DFT results

amorphous indium gallium zinc oxide with an atomic ratio of In:Ga:Zn = 1:3:2, O atom (bonded to 1 In and 2 Ga; 3.49 Å from the defect) at an O vacancy (charge +2; the missing O was bonded to 3 Ga; nearest metals Ga at 1.9 Å, Ga at 2.1 Å, Ga at 2.4 Å, Ga at 3.3 Å and Ga at 3.3 Å)
functional: HSE06 on r2SCAN geometries
remark: such values missed their lab check; a learned potential made the glass; includes a lasting rearrangement of the glass
quadrupole coupling C_Q of ¹⁷O: 4.10 MHz

amorphous InGaZnO4 (cooled at 3 K/ps), O atom (bonded to 2 Ga and 2 Zn; 2.75 Å from the defect) at an O vacancy (charge +2; the missing O was bonded to 1 Ga and 2 Zn; nearest metals Zn at 2.1 Å, Ga at 2.1 Å, Zn at 2.9 Å, In at 2.9 Å and Ga at 3.1 Å)
functional: LAK on r2SCAN geometries
remark: such values missed their lab check; a learned potential made the glass; includes a lasting rearrangement of the glass
quadrupole coupling C_Q of ¹⁷O: -2.32 MHz

amorphous In-Ga-Zn oxide (In:Ga:Zn = 2:1:2), O atom (bonded to 1 In and 3 Zn; 3.32 Å from the defect) at interstitial H (charge +1; as a hydroxyl; nearest metals Zn at 2.4 Å, In at 2.7 Å, In at 2.7 Å, In at 2.8 Å and Zn at 2.9 Å)
functional: HSE06 on r2SCAN geometries
remark: such values missed their lab check; a learned potential made the glass
quadrupole coupling C_Q of ¹⁷O: 3.49 MHz

amorphous indium gallium zinc oxide with an atomic ratio of In:Ga:Zn = 1:2:1, O atom (bonded to 2 Ga and 1 Zn at 1.83 to 2.02 Å), defect-free, melt-quenched sample 6
functional: r²SCAN
remark: such values missed their lab check; a learned potential made the glass
quadrupole coupling C_Q of ¹⁷O: 5.29 MHz
field-gradient asymmetry η: 0.59

amorphous indium gallium zinc oxide with an atomic ratio of In:Ga:Zn = 2:3:1, O atom (bonded to 2 In and 2 Zn; 3.74 Å from the defect) at an O vacancy with one H 2.5 Å away (charge -1; as H on metal; the missing O was bonded to 2 In, 1 Ga and 1 Zn; the metals nearest to the vacant site are In at 1.6 Å, Ga at 1.7 Å, Zn at 2.3 Å, In at 2.6 Å and In at 3.5 Å)
functional: LAK on r2SCAN geometries
remark: such values missed their lab check; a learned potential made the glass; metals trap two of the electrons, and in HSE06 such forms are almost never as stable as charge +1
quadrupole coupling C_Q of ¹⁷O: -1.81 MHz

amorphous In-Ga-Zn oxide (In:Ga:Zn = 3:1:2), O atom (bonded to 2 In and 2 Zn; 3.69 Å from the defect) at an O vacancy (charge +2; the missing O was bonded to 1 In, 2 Ga and 1 Zn; nearest metals Zn at 2.2 Å, Ga at 2.3 Å, Ga at 2.4 Å, In at 2.5 Å and Zn at 3.4 Å)
functional: HSE06 on r2SCAN geometries
remark: such values missed their lab check; a learned potential made the glass
quadrupole coupling C_Q of ¹⁷O: -3.12 MHz

amorphous In-Ga oxide (In:Ga = 1:1), O atom (bonded to 1 In and 2 Ga; 3.21 Å from the defect) at interstitial H (charge -1; as a hydroxyl; nearest metals Ga at 2.4 Å, In at 2.5 Å, In at 2.6 Å, Ga at 2.6 Å and Ga at 2.8 Å)
functional: r²SCAN
remark: such values missed their lab check; a learned potential made the glass; it may ionize in a larger cell; metals trap two of the electrons, and in HSE06 such forms are almost never as stable as charge +1; includes a lasting rearrangement of the glass
quadrupole coupling C_Q of ¹⁷O: 5.28 MHz
field-gradient asymmetry η: 0.38

amorphous indium gallium zinc oxide with an atomic ratio of In:Ga:Zn = 2:1:3, O atom (bonded to 2 In and 2 Zn; 2.54 Å from the defect) at two interstitial H from a split H2 (charge 0; as one H on metal and a hydroxyl; the metals nearest to either H are Zn at 1.7 Å, Zn at 1.8 Å, Zn at 2.2 Å, In at 2.6 Å and In at 2.8 Å)
functional: r²SCAN
remark: such values missed their lab check; a learned potential made the glass
quadrupole coupling C_Q of ¹⁷O: 1.95 MHz
field-gradient asymmetry η: 0.64

amorphous indium gallium zinc oxide with an atomic ratio of In:Ga:Zn = 1:1:2, O atom (bonded to 2 In and 2 Zn; 3.87 Å from the defect) at interstitial H (charge +1; as a hydroxyl; nearest metals Ga at 2.4 Å, Zn at 2.5 Å, Ga at 2.7 Å, Zn at 2.8 Å and In at 2.9 Å)
functional: HSE06 on r2SCAN geometries
remark: such values missed their lab check; a learned potential made the glass
quadrupole coupling C_Q of ¹⁷O: 1.84 MHz

amorphous indium gallium zinc oxide with an atomic ratio of In:Ga:Zn = 3:2:1, O atom (bonded to 2 In and 2 Zn; 3.49 Å from the defect) at an O vacancy (charge 0; the missing O was bonded to 1 In, 1 Ga and 1 Zn; nearest metals Zn at 1.5 Å, Ga at 1.7 Å, In at 2.5 Å, In at 3.1 Å and Ga at 3.4 Å)
functional: r²SCAN
remark: such values missed their lab check; a learned potential made the glass
quadrupole coupling C_Q of ¹⁷O: 2.52 MHz
field-gradient asymmetry η: 0.87

amorphous In-Zn-O with In:Zn = 1:2, O atom (bonded to 2 In and 3 Zn; to 2 In and 2 Zn without the defect; 2.53 Å from the defect) at interstitial H (charge -1; as H on metal; nearest metals Zn at 1.6 Å, Zn at 1.9 Å, In at 2.2 Å, Zn at 3.0 Å and In at 3.4 Å)
functional: LAK on r2SCAN geometries
remark: such values missed their lab check; a learned potential made the glass; usually not the lowest form at this charge
quadrupole coupling C_Q of ¹⁷O: 1.63 MHz

amorphous Ga-Zn oxide (Ga:Zn = 1:2), O atom (bonded to 4 Zn; 3.00 Å from the defect) at interstitial H (charge +1; as a hydroxyl; nearest metals Zn at 2.2 Å, Ga at 2.5 Å, Zn at 2.5 Å, Zn at 2.9 Å and Ga at 3.0 Å)
functional: LAK on r2SCAN geometries
remark: such values missed their lab check; a learned potential made the glass
quadrupole coupling C_Q of ¹⁷O: -1.96 MHz